Formula & Symmetry & Case & Method & Remark & Result \\
\hline
NO adsorbate on the Ni/Si-terminated NiSi(111) facet & - & - & rev-vdW-DF2 & this method missed its lab check on binding energies & harmonic free energy of adsorption at 10 Pa (200 °C) -1.53 eV; harmonic free energy of adsorption at 10 Pa (300 °C) -1.27 eV; harmonic free energy of adsorption at 10 Pa (400 °C) -1.01 eV \\
parallel-stacked 4-layer WS2 with an AbA BcB AbA BcB sequence & - & site letters run upward, cations lowercase and anions uppercase, doped between two symmetric gate electrodes, Fermi statistics at 300 K, nuclei fixed & rev-vdW-DF2 with spin-orbit coupling & not checked against measurements & share of the carriers on layer 1 from the bottom with 3×10¹³ holes per cm² 0.16; share of the carriers on layer 2 from the bottom with 3×10¹³ holes per cm² 0.35; share of the carriers on layer 3 from the bottom with 3×10¹³ holes per cm² 0.31; share of the carriers on layer 4 from the bottom with 3×10¹³ holes per cm² 0.18; share of the carriers on layer 1 from the bottom with 1×10¹³ holes per cm² 0.12; share of the carriers on layer 2 from the bottom with 1×10¹³ holes per cm² 0.41 \\
W ad-cluster of 3 atoms on Rh(111) & - & most stable configuration found, no reaction with the surface & PBEsol & the same calculation in r2SCAN+rVV10 missed its lab check & binding energy per atom against isolated adatoms (positive if bound) 0.28 eV; energy to detach one atom as an isolated adatom 1.06 eV; energy per atom relative to the bulk metal 1.60 eV; binding energy per atom against free atoms (positive if bound) 7.54 eV \\
nitrided SiO2 on Si(001) & - & Si atom (bonded to 1 F at 1.62 Å, 1 N at 1.74 Å and 2 Si at 2.33 to 2.36 Å; bonded to the added F; 1.3 Å into the Si from the interface) at a regular Si-Si bond with added F (charge -1; 1.2 Å into the Si from the interface) in a stack & PBEsol ΔSCF on HSE06 geometries & atoms' shifts narrowly missed their lab check; one small model of the interface; atoms move off their sites; the frozen core made Si's shifts 12% too large in test molecules & core-level Si 2p binding-energy shift (relative to the mean line inside the Si without the defect) 1.19 eV; initial-state part of the Si 2p shift (relative to the mean line inside the Si without the defect) 0.59 eV; final-state (screening) part of the Si 2p shift (relative to the mean line inside the Si without the defect) 0.60 eV \\
gaseous TaOI⁻ & - & anion of: iodooxotantalum & ωB97M-V//ωB97X-D3(BJ) & - & ground-state spin multiplicity 2 \\
cleavage of the Si–Si bond in the Si cluster model Si(OH)2F-SiH3 by aqueous F⁻ & - & 3 additional explicit waters, etchant concentration 1 mol/L, associative mechanism, alternative to the lowest-energy path located & r²SCAN-D4/SMD//B3LYP-D4 & this method missed its lab check & Gibbs energy barrier at 25 °C (largest rise from the reactants or any minimum reached first) 52.2 kJ/mol \\
Ta at the Rh(111)/α-quartz SiO2(0001) coincidence interface with O-terminated SiO2 & - & preferred interstitial site, one solute in every 0.81 nm², 13:4 surface cells coincident, 13.9° twist, SiO2 lattice strained by -1.5% and -1.5% & r²SCAN & not checked against measurements; an idealized interface, with no sites tried inside the SiO2 & segregation energy from a substitutional site in bulk Rh (negative if bound) -1.04 eV \\
a-InGaZnO4 at a low density of 5.53 g/cm³ & - & O atom (bonded to 1 In, 1 Ga and 2 Zn; 2.92 Å from the defect) at interstitial H (charge -1; as H on metal; nearest metals Zn at 1.6 Å, Zn at 2.0 Å, Zn at 2.6 Å, Ga at 3.1 Å and Ga at 3.2 Å) & HSE06 on r²SCAN geometries & such values missed their lab check; a learned potential made the glass; usually not the lowest form at this charge & quadrupole coupling C_Q of ¹⁷O 3.97 MHz \\
a-HfO2 functionalized with OH at 6.7 groups/nm² & - & C atom (bonded to 3 H and Al; 0.2 Å below the adsorbate-free surface's top heavy atom) of intact adsorbed AlMe2(OiPr), at a coverage of 0.84/nm² & r²SCAN ΔSCF on r²SCAN+rVV10 geometries & its lab check passed, but had no case like this; one small patch, and a learned potential made the glass & core-level C 1s binding energy (from the vacuum level of the adsorbate-free surface, calibrated to one measured line) 287.76 eV \\
Lu/Nb co-substituted HfO2 (monoclinic, P21/c) with cation fractions of 6.25% and 6.25%, respectively & - & fully relaxed, single Hf28Lu2Nb2O64 SQS & r²SCAN+rVV10 & not checked against measurements & energy relative to the polar Pca21 phase -39.2 meV per formula unit \\
the gas-phase reaction AsEt3 → AsEt2 + Et & - & - & a collision-limit estimate on ωB97M-V//PBE0-D3(BJ) & not checked against measurements & log10 of an upper bound on the high-pressure rate constant in s⁻¹ (200 °C) -8.4; log10 of an upper bound on the high-pressure rate constant in s⁻¹ (300 °C) -3.4; log10 of an upper bound on the high-pressure rate constant in s⁻¹ (400 °C) 0.1 \\
zinc and niobium co-doped GaN, rocksalt phase, at 33.3% and 16.7% of the cation sites, respectively & - & fully relaxed, single Ga24Zn16Nb8N48 SQS & HSE06 on r²SCAN+rVV10 geometries & not checked against measurements & highest filled level relative to the wurtzite phase's (aligned at the anions) -0.62 eV; lowest empty level relative to the wurtzite phase's (aligned at the anions) -0.33 eV \\
gas-phase reaction Zn(OiPr)2 → Zn(OH)(OiPr) + propene & - & - & transition-state theory on ωB97M(2)//PBE0-D3(BJ) & not checked against measurements & log10 of the high-pressure rate constant in s⁻¹ (200 °C) -14.1; log10 of the high-pressure rate constant in s⁻¹ (300 °C) -9.2; log10 of the high-pressure rate constant in s⁻¹ (400 °C) -5.7 \\
Ge-Ge bond oxidation by aqueous peracetic acid (Ge cluster model Ge(GeH3)3-GeH3) & - & 3 extra explicit waters, c(etchant) = 1 mol/L, oxidation in one step & r²SCAN-D4/SMD//B3LYP-D4 & this method missed its lab check; B3LYP-D4 and ωB97M-V disagree, so the saddle may be misplaced; ωB97M-V's barriers for Ge and SiGe are far above those from measured etch rates & Gibbs energy barrier at 25 °C (largest rise from the reactants or any minimum reached first) 94.1 kJ/mol; log10 of the Eyring rate per bond in s⁻¹ (25 °C, 1 mol/L of etchant) -3.7 \\
gas-phase reaction CH2CHNCH2 → CH2CH + CH2N & - & - & CCSD(T)//PBE0-D3(BJ) & not checked against measurements & reaction enthalpy at 298 K 364.0 kJ/mol \\
transition state in the aqueous cleavage of the Ti-O bond of TiF3-OTi(OH)3 (a cluster model of TiO2) by OH⁻ & - & 3 further explicit waters, etchant at 1 mol/L, hydrolysis; at this point: Ti-O breaks & ωB97M-V/SMD//B3LYP-D4 & - & Ti-O Wiberg bond order (bond to the leaving group) 0.04; intrinsic atomic orbital charge on the central Ti 1.57 e; intrinsic atomic orbital charge on the leaving O -0.81 e \\
4H-SiC & P63mc & Co on Si's site, 4H polytype, hexagonal (h) Si site, charge +1, no free-carrier scattering, 1e20 defects/cm³, 300 K, relaxation-time approximation & HSE06 (partly with r²SCAN force constants) + T-matrix and Boltzmann transport & the same calculation in r2SCAN missed its lab check on dopants that give free carriers; the defect's scattering is probably a little low; from a small supercell, whose images affect the defect strongly & phonon frequency (below which 50% of the heat is carried) 3.3 THz; phonon mean free path (below which 50% of the heat is carried) 1400 nm \\
SrPt3Al2 & P6/mmm & - & TASK & not checked against measurements; the lattice has imaginary phonons at 295 K in one or more functionals & Fermi surface area summed over both spins 20.8 Å⁻²; mean Fermi velocity 11.3 ×10⁵ m/s; density of states at the Fermi level 0.234 states/(eV atom) \\
gaseous Ta(O)Me & - & name: methyloxotantalum & ωB97M-V without VV10//ωB97X-D3(BJ) & not checked against measurements; spin-contaminated & mean static electronic polarizability 11.8 Å³ \\
CH3-Si(111) (every atop Si site bearing one CH3) & - & etch step (*Si)3Si(CH3) + HF(g) + H2O(g) → (*Si)2SiF(CH3) + *SiH + H2O(g) (HF breaking the Si-Si back bond, with H2O as the proton's relay), 1.15 nm² surface cell & transition-state theory on RPBE//r²SCAN+rVV10 & r2SCAN+rVV10 missed its lab check on barriers & log10 of the rate constant of crossing the barrier in s⁻¹ (from the adsorbed state, 25 °C) -56.2; log10 of the rate constant of crossing the barrier in s⁻¹ (from the adsorbed state, 250 °C) -28.1 \\
InGaZnO4:Nb (R3m) at a doping concentration of 7.7×10²⁰ cm⁻³ (6.25% of Ga replaced) & - & crystal with separate Ga and Zn layers, neutral dopants in a periodic supercell, undoped r2SCAN lattice parameters, Cs site symmetry, without SOC & r²SCAN & not checked against measurements; another form is close in energy, and other methods may prefer it & Fermi level above the conduction band edge (undoped host with as many electrons in jellium) 1.003 eV \\
pristine RuAl (110) facet & - & Ru atom (in C10H9Ru; bonded to 8 C, and to 2 Al and 2 Ru of the surface) of reacted RuCp2 (split into C10H9Ru (on Al and Ru) and H (on Ru)), at a coverage of 1.00/nm² & r²SCAN ΔSCF on r²SCAN+rVV10 geometries & its lab check passed, but had no case like this; its calibration, in a metal, may not carry over; other products may be lower; less sure for a transition metal in a compound & core-level Ru 3d5/2 binding energy (from the Fermi level, calibrated to one measured line) 280.06 eV \\
C dangling bond (backed by three Si) near the interface of nitrided SiO2 on 4H-SiC(11-20) & - & 0.7 Å into the 4H-SiC from interface 2, total charge 0, reaction: C• + H2 → C-H + H & HSE06 & one path at one site in one model; this method missed its lab check & forward barrier 0.56 eV; reverse barrier 0.51 eV; reaction energy (final less initial state) 0.05 eV \\
RuSi (ruthenium monosilicide) & Pm-3m & Ti_{Ru} defect & RPBE & it's magnetic in only some functionals & local magnetic moment of the Ti defect atom along the cell's 0.00 μB \\